Within r2SCAN, La-doped Cu Σ5 (310)[001] symmetric tilt grain boundary (fcc) (substituting on the most compressed Cu site, one solute atom per 0.81 nm²) (remark: this method missed its lab check; the solute relaxes over 1 Å off that site) is found to have an energy change on moving the solute from a substitutional site in bulk Cu to the segregation site of -1.56 eV.